Calculations on the reaction SiH2Cl2(g) + Cl* → H* + SiHCl3(g) (exchange with a surface group; the two bonds swap partners) at a surface Sn atom next to Ge on Ge(001)-2x1:Cl (surface cell area 2.56 nm²) with r2SCAN+rVV10 yield a d_H-Sn (new bond, final state) of 1.70 Å.